First-principles data

| crystal | symmetry | functional | energy of formation [eV per atom] |
|---|---|---|---|
| Sb$_2$OS$_2$ | P4/nmm | HSE06+D3 | -0.58 |
| ScTaC | Pmmn | r2SCAN+rVV10 | -0.65 |
| LiAgGa2Te4 | I-4 | r2SCAN+rVV10 | -0.51 |
| wurtzite-derived Zn$_2$PN$_3$ | - | r²SCAN | -0.55 |
| KNa$_2$BN$_2$ | I4/mmm | r²SCAN | -0.67 |
| BiO(NO3) | Aem2 | r²SCAN | -0.71 |
| Ba$_3$Ga$_4$O$_9$ | P$\bar{1}$ | r²SCAN | -2.53 |
| Sc$_2$InSe | P6$_3$/mmc | r²SCAN | -1.13 |
| GeSiO$_4$ | P3$_1$21 | r²SCAN | -2.37 |
| Ho5Ir3 | P63/mcm | r²SCAN | -0.89 |
| Mn$_5$As$_4$ | Cmc2$_1$ | r²SCAN | -0.42 |
| Sb3Te2 | P-3m1 | GGA-PBEsol | -0.08 |
| CrSiF$_6$ | P$\bar{1}$ | r2SCAN+U | -3.16 |
| Zn2As2O7 | C2/m | r²SCAN | -1.46 |
| AgIn$_{12}$V$_3$O$_{28}$ | P1 | r²SCAN | -1.78 |
| TiFeGe2 | Pbam | r²SCAN | -0.35 |